Computed values

compound & symmetry & method & result \\
\hline
BaAl2Si2O8 & P21/c & DFT-r2SCAN & square root of the a-axis mean-square displacement of Si at 298 K 0.073 Å; r.m.s. amplitude of vibration of silicon parallel to the b axis at 298 K 0.070 Å; root-mean-square displacement of silicon along the c axis at 298 K 0.075 Å; square root of the a-axis mean-square displacement of O at 298 K 0.098 Å; r.m.s. amplitude of vibration of oxygen parallel to the b axis at 298 K 0.097 Å; root-mean-square displacement of oxygen along the c axis at 298 K 0.099 Å \\
rhombohedral SrGa$_{2}$SnO$_{6}$ & R$\bar{3}$ & DFT-r2SCAN & root-mean-square displacement of oxygen along the c axis at 298 K 0.084 Å; u$_{rms}$,⊥c(O, 298 K) 0.072 Å \\
rhombohedral YInSe$_{2}$ & R3m & r2SCAN+rVV10 & root-mean-square displacement of yttrium along the c axis at 298 K 0.140 Å; u$_{rms}$,⊥c(Y, 298 K) 0.088 Å; root-mean-square displacement of indium along the c axis at 298 K 0.287 Å; u$_{rms}$,⊥c(In, 298 K) 0.181 Å; root-mean-square displacement of selenium along the c axis at 298 K 0.113 Å; u$_{rms}$,⊥c(Se, 298 K) 0.104 Å \\
orthorhombic Sc$_{4}$As$_{3}$S & Cmmm & DFT-r2SCAN & square root of the a-axis mean-square displacement of S at 298 K 0.078 Å; r.m.s. amplitude of vibration of sulfur parallel to the b axis at 298 K 0.075 Å; root-mean-square displacement of sulfur along the c axis at 298 K 0.079 Å \\
monoclinic Zn$_{2}$MnTa$_{2}$O$_{8}$ & C2/c & r2SCAN+U & square root of the a-axis mean-square displacement of Zn at 298 K 0.107 Å; r.m.s. amplitude of vibration of zinc parallel to the b axis at 298 K 0.073 Å; root-mean-square displacement of zinc along the c axis at 298 K 0.079 Å; square root of the a-axis mean-square displacement of Mn at 298 K 0.082 Å; r.m.s. amplitude of vibration of manganese parallel to the b axis at 298 K 0.083 Å; root-mean-square displacement of manganese along the c axis at 298 K 0.078 Å \\
NaYO2 & C2/c & DFT-r2SCAN & square root of the a-axis mean-square displacement of Na at 298 K 0.088 Å; r.m.s. amplitude of vibration of sodium parallel to the b axis at 298 K 0.091 Å; root-mean-square displacement of sodium along the c axis at 298 K 0.138 Å; square root of the a-axis mean-square displacement of Y at 298 K 0.067 Å; r.m.s. amplitude of vibration of yttrium parallel to the b axis at 298 K 0.062 Å; root-mean-square displacement of yttrium along the c axis at 298 K 0.062 Å \\
Ba2GaPSn & P2_1/m, no. 11 & r2SCAN+rVV10 & square root of the a-axis mean-square displacement of Sn at 298 K 0.117 Å; r.m.s. amplitude of vibration of tin parallel to the b axis at 298 K 0.101 Å; root-mean-square displacement of tin along the c axis at 298 K 0.130 Å; square root of the a-axis mean-square displacement of P at 298 K 0.112 Å; r.m.s. amplitude of vibration of phosphorus parallel to the b axis at 298 K 0.111 Å; root-mean-square displacement of phosphorus along the c axis at 298 K 0.119 Å \\
rhombohedral FeSiP$_{3}$O$_{11}$ & R$\bar{3}$c & r2SCAN+U & root-mean-square displacement of oxygen along the c axis at 298 K 0.100 Å; u$_{rms}$,⊥c(O, 298 K) 0.098 Å \\